When a doped Al<sub>3</sub>InAs<sub>4</sub> layer (d = 1.5 µm, N = 2·10¹⁵ cm⁻³) is calculated with VASP (mBJ), the reverse breakdown voltage V<sub>BR</sub> is 72.8 V and the electron drift velocity under breakdown conditions is 0.512 10⁷ cm/s.
We ran Quantum ESPRESSO (PBE) on C (diamond structure, thickness d = 10 µm, dopant density N = 1 × 10¹⁶ cm⁻³) and found that its reverse breakdown voltage V<sub>BR</sub> is 1340 V, its electron drift velocity under breakdown conditions is 1.68 10⁷ cm/s and its ionization threshold energy of holes is 6.30 eV.
We ran VASP (mBJ) on 20 µm of 3C-AlN, doped to 4e15 cm⁻³ and found that its reverse breakdown voltage V<sub>BR</sub> is 6250 V, its peak electric field at breakdown is 3.99 MV/cm and its field strength for an electron impact ionisation rate of 10⁴ per cm is 3.99 MV/cm.
We ran VASP (PBE) on hexagonal (2H) AlGaN<sub>2</sub> of thickness 4 µm and dopant concentration 2.3·10¹⁶ cm⁻³ and found that its reverse breakdown voltage V<sub>BR</sub> is 1010 V, its peak electric field at breakdown is 3.47 MV/cm, its tunneling current density at breakdown (log10) is -3.89 A/cm² and its electron drift velocity under breakdown conditions is 0.932 10⁷ cm/s.
When a doped AlGa<sub>2</sub>InAs<sub>3</sub>P layer (d = 0.5 µm, N = 1·10¹⁵ cm⁻³) is calculated with VASP (PBE), the reverse breakdown voltage V<sub>BR</sub> is 19.0 V, the tunneling current density at breakdown (log10) is 0.295 A/cm², the threshold energy for electron-initiated impact ionization is 2.47 eV and the electron drift velocity under breakdown conditions is 0.531 10⁷ cm/s.
We ran VASP (PBE) on hexagonal (2H) SiC of thickness 6 µm and dopant concentration 1·10¹⁶ cm⁻³ and found that its reverse breakdown voltage V<sub>BR</sub> is 689 V, its peak electric field at breakdown is 1.68 MV/cm, its field strength for an electron impact ionisation rate of 10⁴ per cm is 1.77 MV/cm and its electron drift velocity under breakdown conditions is 1.17 10⁷ cm/s.
We ran diode avalanche simulation with ionisation coefficients from HSE06-matched PBE bands and PBE phonons on a doped GeSi layer (d = 1.6 µm, N = 1·10¹⁵ cm⁻³) and found that its reverse breakdown voltage V<sub>BR</sub> is 42.6 V.
When doped In<sub>4</sub>AsP<sub>3</sub> (5e16 cm⁻³, 0.5 µm thick) is calculated with diode avalanche simulation with ionisation coefficients from HSE06-matched PBE bands and PBE phonons, the reverse breakdown voltage V<sub>BR</sub> is 23.8 V.
We ran VASP (mBJ) on 1.6 µm of GaP, doped to 1e15 cm⁻³ and found that its reverse breakdown voltage V<sub>BR</sub> is 82.0 V and its electron drift velocity under breakdown conditions is 0.680 10⁷ cm/s.
We ran VASP (mBJ) on 20 um 3C-AlN with 2E15/cm3 doping and found that its reverse breakdown voltage V<sub>BR</sub> is 6640 V, its peak electric field at breakdown is 3.75 MV/cm, its field strength for an electron impact ionisation rate of 10⁴ per cm is 3.99 MV/cm and its electron drift velocity under breakdown conditions is 0.970 10⁷ cm/s.
We ran VASP (PBE) on a doped AlAs layer (d = 0.6 µm, N = 1·10¹⁵ cm⁻³) and found that its reverse breakdown voltage V<sub>BR</sub> is 27.1 V and its threshold energy for electron-initiated impact ionization is 2.98 eV.
We ran VASP (mBJ) on a doped AlGa<sub>3</sub>As<sub>3</sub>P layer (d = 1.5 µm, N = 1·10¹⁵ cm⁻³) and found that its reverse breakdown voltage V<sub>BR</sub> is 63.7 V and its threshold energy for electron-initiated impact ionization is 3.02 eV.
We ran diode avalanche simulation with ionisation coefficients from HSE06-matched PBE bands and PBE phonons on doped Al<sub>4</sub>AsSb<sub>3</sub> (2.2e16 cm⁻³, 1.4 µm thick) and found that its reverse breakdown voltage V<sub>BR</sub> is 39.8 V.